At the LAK on r2SCAN geometries level, an H atom (neighbours Ga at 1.57 Å (which has 3 O), In at 2.17 Å (4 O); nearest O at 2.62 and 2.69 Å; H at 2.27 Å) at an O vacancy holding two H (charge 0; as two H on metals; the missing O was bonded to 2 In and 1 Ga; nearest metals Ga at 1.9 Å, In at 2.3 Å, In at 2.3 Å, In at 3.5 Å and Zn at 4.0 Å) in low-density a-InGaZnO₄ (ρ = 4.75 g/cm³) (remark: such values missed their lab check, which had only other elements; a learned potential made the glass) shows a quadrupole coupling C_Q of ²H of 0.077 MHz and a field-gradient asymmetry η of 0.27.